Computed values

PBEsol gives Ir3DyB2 [P6/mmm, hexagonal] a lattice constant a of 5.442 Å, a lattice constant c of 3.087 Å, a density of 15.96 g/cm³, a mean distance to the nearest neighbour of 2.350 Å and a mean distance from Dy to its 20 nearest neighbours of 3.128 Å.
PBE+D3(BJ) gives an ultrathin sheet of ordered InSe0.5S0.5 (remark: doubtful) an ionization potential of 6.09 eV.
PBEsol predicts that ZnHgSiSe2S2 [P-4, tetragonal] ((2+2) SL) has a hole mass (harmonic mean over directions) of 0.578 m_e.
LDA predicts that ordered Sn0.5Ge0.5S0.25Se0.75 [Pm, monoclinic] ((4+4) SL) has a hole mass (harmonic mean over directions) of 0.546 m_e.